Computed values

V_O near the interface of HfO2/SiO2 on Si0.75Ge0.25(001) pseudomorphically strained to Si, 0.7 Å into the amorphous SiO2 from interface 1, the upper (001) face of Si0.75Ge0.25 against SiO2, total charge 0, reaction: Si-Si + H2 → Si-H + H-Si
functional: r²SCAN + transition-state theory with a kT/h prefactor
remark: one path at one site in one model; the reactants have a lower arrangement; not checked against measurements
log10 of the forward rate constant (s⁻¹) from the ZPE-corrected barrier at 125 °C: -0.5
log10 of the forward rate constant (s⁻¹) from the ZPE-corrected barrier at 400 °C: 5.2

gaseous Zr(allyl)Cl3, name: (allyl)trichlorozirconium
functional: binary-encounter-Bethe (BEB) theory on Hartree-Fock orbitals with an ωB97M-V threshold
remark: not checked against measurements; Hartree-Fock's electronic state may differ from DFT's
electron-impact total ionization cross section (TICS) at 10 eV: 0.146 Å²
electron-impact total ionization cross section (TICS) at 12 eV: 0.491 Å²
electron-impact total ionization cross section (TICS) at 15 eV: 2.42 Å²
electron-impact total ionization cross section (TICS) at 20 eV: 7.06 Å²
electron-impact total ionization cross section (TICS) at 30 eV: 13.4 Å²
electron-impact total ionization cross section (TICS) at 50 eV: 18.5 Å²

wurtzite AlN, (0001) film at +3% biaxial strain, uniform polarization reversal through the layered hexagonal structure
functional: r²SCAN+rVV10
remark: not checked against measurements
polarisation switching barrier: 212.6 meV per formula unit

lutetium dodecaboride (Fm-3m, cubic), DFT-r2SCAN optimised crystal structure
functional: PBEsol
resistivity–mean free path product, constant-λ approximation: 18.4 ×10⁻¹⁶ Ω m²

clean Si(001)-(2×1) surface, ε_xx = ε_yy = −1.5%, neutral Sn atom on Si's site, lateral cell area of 2.29 nm²
functional: r²SCAN+rVV10
mean Sn-host bond distance (Sn in the 6th atomic layer): 2.52 angstrom
mean length of the Sn atom's bonds to the host (in the ninth atomic layer): 2.51 Å

clean tungsten (110) surface, reaction HfCp(NMe2)3 → C11H22HfN3* + H* (by C-H scission; HfCp(NMe2)3 = (cyclopentadienyl)tris(dimethylamido)hafnium) at a full inhibitor layer of 1-hexyne (bound by BuCCH → C6H9* + ½ H2; 5.4 per nm²), less one molecule per cell,, slab cell with a surface area of 1.48 nm²
functional: r²SCAN+rVV10
remark: not checked against measurements; a product has no bond to the surface, and might desorb
E(adsorbed products) − E(separated reactants): 0.15 eV

Cl on Se's site beside Cl on Se's site in the same plane in free-standing monolayer 2H-WSe2
functional: r²SCAN+rVV10 with spin–orbit coupling
remark: such values missed their lab check
E(+2/+1) - E_VBM: -0.09 eV
E_CBM - E(+2/+1): 1.50 eV
position of the +2/+1 defect transition level relative to E_vac: -5.18 eV
E(+1/0) - E_VBM: 0.65 eV
donor ionization energy (+1/0): 0.77 eV
position of the +1/0 defect transition level relative to E_vac: -4.44 eV

fluorite calcium fluoride, interstitial lithium diffusion, path: the lowest for long-range travel, charge +1
functional: r2SCAN
remark: not checked against measurements
diffusion barrier at -1.5% volume change under isotropic (hydrostatic) strain: 1.311 eV
diffusion barrier at +1.5% volume change under isotropic (hydrostatic) strain: 1.146 eV
E_m at -2% biaxial (001) in-plane strain, most favourable orientation: 1.365 eV
E_m at +2% biaxial (001) in-plane strain, most favourable orientation: 1.043 eV
E_m under [110] uniaxial stress at -1% strain (most favourable orientation): 1.203 eV
E_m under [110] uniaxial stress at +1% strain (most favourable orientation): 1.162 eV